Computed values

Task: estimate the r²SCAN result for the 197Au Mössbauer spectrum of Mg6AuZn5 (space group P2/m, No. 10).
Answer: QS(Au) 0.07 mm/s

Task: estimate the r²SCAN result for the 193Ir Mössbauer spectrum of CaZnIrO5 (space group C2/c).
Answer: QS(Ir) 2.28 mm/s, Vzz(Ir) 14.7 ×10²¹ V/m² and asymmetry parameter of the electric field gradient at Ir 0.12

Task: estimate the r²SCAN result for the 193Ir Mössbauer spectrum of NbVNiIr (space group Pmmm).
Answer: QS(Ir) -0.62 mm/s, Vzz(Ir) -3.95 ×10²¹ V/m² and asymmetry parameter of the electric field gradient at Ir 0.35

Task: estimate the r²SCAN result for the 193Ir Mössbauer spectrum of Mg8Ir2Bi (space group Cm).
Answer: QS(Ir) 1.03 mm/s, Vzz(Ir) 5.92 ×10²¹ V/m² and asymmetry parameter of the electric field gradient at Ir 0.90

Task: estimate the r²SCAN result for the 193Ir Mössbauer spectrum of NiIrSe6 (space group P-1, No. 2).
Answer: QS(Ir) 1.05 mm/s, Vzz(Ir) 6.14 ×10²¹ V/m² and asymmetry parameter of the electric field gradient at Ir 0.82

Q: What does r²SCAN give for the 197Au Mössbauer spectrum of SrAuZn2Al (space group I4mm)?
A: The QS(Au) is -0.69 mm/s, the Vzz(Au) is -6.51 ×10²¹ V/m² and the asymmetry parameter of the electric field gradient at Au is 0.00.

Q: What does r²SCAN give for the 197Au Mössbauer spectrum of Hf2ZrPtAu2Al3 (space group Amm2)?
A: The QS(Au) is -1.72 mm/s, the Vzz(Au) is -16.2 ×10²¹ V/m² and the asymmetry parameter of the electric field gradient at Au is 0.12.

Task: estimate the r²SCAN+rVV10 result for the 197Au Mössbauer spectrum of Rb2AuI8 (space group C2/m, No. 12).
Answer: QS(Au) 1.74 mm/s, Vzz(Au) 16.4 ×10²¹ V/m² and asymmetry parameter of the electric field gradient at Au 0.08

Task: estimate the r²SCAN result for the 197Au Mössbauer spectrum of Sr6Ag2Au (space group P2_1/c, No. 14).
Answer: QS(Au) 0.56 mm/s, Vzz(Au) 5.01 ×10²¹ V/m² and asymmetry parameter of the electric field gradient at Au 0.62

Q: What does r²SCAN give for the 193Ir Mössbauer spectrum of La2Rh3IrGe4 (space group P-4m2, No. 115)?
A: The QS(Ir) is -1.03 mm/s, the Vzz(Ir) is -6.71 ×10²¹ V/m² and the asymmetry parameter of the electric field gradient at Ir is 0.00.

Task: estimate the r²SCAN result for the 193Ir Mössbauer spectrum of Ca4Mg3Ir2 (space group C2/m, No. 12).
Answer: QS(Ir) -1.96 mm/s, Vzz(Ir) -11.1 ×10²¹ V/m² and asymmetry parameter of the electric field gradient at Ir 0.94

Task: estimate the r²SCAN result for the 193Ir Mössbauer spectrum of Ta2IrPd6 (space group C2/m, No. 12).
Answer: QS(Ir) -2.68 mm/s, Vzz(Ir) -17.0 ×10²¹ V/m² and asymmetry parameter of the electric field gradient at Ir 0.37

Task: estimate the r²SCAN+rVV10 result for the 197Au Mössbauer spectrum of Cs4CuAuAs2 (space group C2/m).
Answer: QS(Au) -5.79 mm/s, Vzz(Au) -54.6 ×10²¹ V/m² and asymmetry parameter of the electric field gradient at Au 0.07

Task: estimate the r²SCAN result for the 193Ir Mössbauer spectrum of Sc3IrIn3Ge2 (space group P-62m, No. 189).
Answer: QS(Ir) 0.66 mm/s, Vzz(Ir) 4.30 ×10²¹ V/m² and asymmetry parameter of the electric field gradient at Ir 0.00

Task: estimate the r²SCAN+rVV10 result for the 197Au Mössbauer spectrum of CsAu2PSe4 (space group I222).
Answer: QS(Au) -4.54 mm/s, Vzz(Au) -42.2 ×10²¹ V/m² and asymmetry parameter of the electric field gradient at Au 0.29

Q: What does r²SCAN give for the 197Au Mössbauer spectrum of Y3Mg3Pt2Au (space group P-62m, No. 189)?
A: The QS(Au) is 0.88 mm/s, the Vzz(Au) is 8.29 ×10²¹ V/m² and the asymmetry parameter of the electric field gradient at Au is 0.00.

Q: What does r²SCAN+rVV10 give for the 193Ir Mössbauer spectrum of CaIr4Bi12 (space group Im-3, No. 204)?
A: The QS(Ir) is 0.17 mm/s, the Vzz(Ir) is 1.08 ×10²¹ V/m² and the asymmetry parameter of the electric field gradient at Ir is 0.00.

Q: What does r²SCAN give for the 197Au Mössbauer spectrum of Ba6AuAs (space group P-31c)?
A: The QS(Au) is -0.20 mm/s, the Vzz(Au) is -1.88 ×10²¹ V/m² and the asymmetry parameter of the electric field gradient at Au is 0.00.

Task: estimate the r²SCAN result for the 197Au Mössbauer spectrum of Sr2Au6AlSi (space group R-3m, No. 166).
Answer: QS(Au) -2.25 mm/s, Vzz(Au) -20.7 ×10²¹ V/m² and asymmetry parameter of the electric field gradient at Au 0.41

Q: What does r²SCAN+rVV10 give for the 197Au Mössbauer spectrum of AgAuTe2Se2 (space group P2/c)?
A: The QS(Au) is 2.43 mm/s, the Vzz(Au) is 22.9 ×10²¹ V/m² and the asymmetry parameter of the electric field gradient at Au is 0.10.

Task: estimate the r²SCAN result for the 193Ir Mössbauer spectrum of LaIrAs (space group P6_3/mmc, No. 194).
Answer: QS(Ir) 4.46 mm/s, Vzz(Ir) 29.0 ×10²¹ V/m² and asymmetry parameter of the electric field gradient at Ir 0.00

Task: estimate the r²SCAN result for the 197Au Mössbauer spectrum of CaPdAu2 (space group R-3m).
Answer: QS(Au) -2.84 mm/s, Vzz(Au) -25.1 ×10²¹ V/m² and asymmetry parameter of the electric field gradient at Au 0.65

Q: What does r²SCAN give for the 193Ir Mössbauer spectrum of La2Ir2Ga (space group C2/c, No. 15)?
A: The QS(Ir) is 6.31 mm/s, the Vzz(Ir) is 37.8 ×10²¹ V/m² and the asymmetry parameter of the electric field gradient at Ir is 0.72.

Task: estimate the r²SCAN result for the 193Ir Mössbauer spectrum of La6IrPt5 (space group C2/m, No. 12).
Answer: QS(Ir) -0.20 mm/s

Q: What does r²SCAN give for the 197Au Mössbauer spectrum of Mg5PdAu2 (space group Pbam, No. 55)?
A: The QS(Au) is 0.88 mm/s, the Vzz(Au) is 8.05 ×10²¹ V/m² and the asymmetry parameter of the electric field gradient at Au is 0.45.

Q: What does r²SCAN give for the 197Au Mössbauer spectrum of Cm2AuP2O (space group C2/m, No. 12)?
A: The QS(Au) is 6.05 mm/s, the Vzz(Au) is 56.3 ×10²¹ V/m² and the asymmetry parameter of the electric field gradient at Au is 0.29.

Task: estimate the r²SCAN result for the 197Au Mössbauer spectrum of Mn4AuAlC2 (space group P-6m2, No. 187).
Answer: QS(Au) -1.73 mm/s, Vzz(Au) -16.3 ×10²¹ V/m² and asymmetry parameter of the electric field gradient at Au 0.00

Task: estimate the r²SCAN+rVV10 result for the 197Au Mössbauer spectrum of SrLaAuTe3 (space group Pnma, No. 62).
Answer: QS(Au) -0.75 mm/s, Vzz(Au) -6.92 ×10²¹ V/m² and asymmetry parameter of the electric field gradient at Au 0.35

Q: What does r²SCAN give for the 193Ir Mössbauer spectrum of CaIrSb (space group Pnma)?
A: The QS(Ir) is 2.89 mm/s, the Vzz(Ir) is 18.7 ×10²¹ V/m² and the asymmetry parameter of the electric field gradient at Ir is 0.18.

Task: estimate the r²SCAN result for the 193Ir Mössbauer spectrum of Mg8Ir2Sn (space group Immm, No. 71).
Answer: QS(Ir) -1.53 mm/s, Vzz(Ir) -9.82 ×10²¹ V/m² and asymmetry parameter of the electric field gradient at Ir 0.26

Q: What does r²SCAN+rVV10 give for the 193Ir Mössbauer spectrum of SrIrSb2 (space group Immm, No. 71)?
A: The QS(Ir) is -1.73 mm/s, the Vzz(Ir) is -11.1 ×10²¹ V/m² and the asymmetry parameter of the electric field gradient at Ir is 0.32.

Q: What does r²SCAN+rVV10 give for the 197Au Mössbauer spectrum of C10H15AuClOP (space group P-1, No. 2)?
A: The QS(Au) is -5.72 mm/s, the Vzz(Au) is -53.8 ×10²¹ V/m² and the asymmetry parameter of the electric field gradient at Au is 0.15.